Calculated properties

crystal, symmetry, functional, result
Cs4CdSb4As10, C2, r2SCAN+rVV10, D_calc 4.13 g/cc; energy above the lowest-energy combination of other phases 84 meV/atom; E_coh 2.72 eV/atom
TiPt7, I4/mmm, r2SCAN, D_calc 19.32 g/cc; energy above the lowest-energy combination of other phases 26 meV/atom; E_coh 6.06 eV/atom; total density of states (TDOS) at EF 0.86 per eV per atom
tribarium silicate (Ba₃SiO₅), I4/mcm, r2SCAN, D_calc 5.75 g/cc; energy above the lowest-energy combination of other phases -5 meV/atom; E_coh 5.93 eV/atom
Ti₂PtZnLi₂O₈, P2₁2₁2₁, r2SCAN, D_calc 5.59 g/cc; energy above the lowest-energy combination of other phases 6 meV/atom; E_coh 5.35 eV/atom
NiCuGa3, P3m1, r2SCAN, D_calc 7.79 g/cc; energy above the lowest-energy combination of other phases 3 meV/atom; E_coh 3.67 eV/atom; total density of states (TDOS) at EF 0.19 per eV per atom
SnGe₂S₃, Pnma, r2SCAN+rVV10, D_calc 4.49 g/cc; energy above the lowest-energy combination of other phases 28 meV/atom; E_coh 3.80 eV/atom
CdMgLi₂Te₂Br₂, Pmc2₁, r2SCAN, D_calc 3.85 g/cc; energy above the lowest-energy combination of other phases 43 meV/atom; E_coh 2.88 eV/atom
Mo₂CaAs₂, P-6m2, r2SCAN, D_calc 5.58 g/cc; energy above the lowest-energy combination of other phases 74 meV/atom; E_coh 4.41 eV/atom; total density of states (TDOS) at EF 0.55 per eV per atom